First-principles data

When an Al atom (in C4H10AlO2; bonded to 2 O, and to 3 O of the surface) of the adsorbed product of the step O-AlMe(OiPr)* + H2O2 → O-Al(OMe)(OiPr)* + H2O (earlier: AlMe2(OiPr) monomer binds at O-H and loses Me as CH4) on hydroxyl-covered (0001) face of alpha-Al2O3 bearing 15.3 bridged OH groups per square nanometre (coverage 0.73 per nm²) is calculated with r2SCAN+rVV10 (remark: the product may have lower forms), the Al-O bond length (min) is 1.72 Å, the longest Al-O bond distance is 1.78 Å, the shortest adsorbate–surface Al–O distance is 1.77 Å, the Al-O bond length to surface (max) is 2.23 Å and the vertical position with respect to the top non-H surface atom prior to adsorption is 1.3 Å.